Simulation summary

r2SCAN gives B4 Ru5 Ti2 (Pbam, no. 55) a volume-normalised absorption cross-section of a small spherical particle in water over 400–700 nm of 6.9 μm²/μm³ and a volume-normalised absorption cross-section of a small spherical particle in water over 700–1350 nm of 2.9 μm²/μm³. r2SCAN gives Cr6 Ge6 Tb1 (Amm2, no. 38) a NN Ge–Ge separation of 2.53 Å, a NN Cr–Cr separation of 2.56 Å, a NN Cr–Ge separation of 2.57 Å and a NN Tb–Ge separation of 2.88 Å.